AMSET without the carriers' screening of phonons (r2SCAN's bands fitted to HSE06's, with spin-orbit coupling) run on Ca3SnF2 (Pnma), temperature: 600, bands: hse06, carriers: holes, doping: 19 finished: AMSET thermopower at 600 K for 10¹⁹ cm⁻³ hole doping = 479 μV K⁻¹, maximum p-type power factor at 600 K from AMSET = 2.9 μW/(cm K²), (S²σ)_max for hole doping along the highest-PF axis (AMSET, T = 600 K) = 6.4 μW/(cm K²), p-type power factor anisotropy at 600 K (AMSET, best-axis peak over worst-axis value at the same doping) = 13.7, dimensionless figure of merit at 600 K, optimized over hole concentration, for an assumed phonon thermal conductivity = 0.16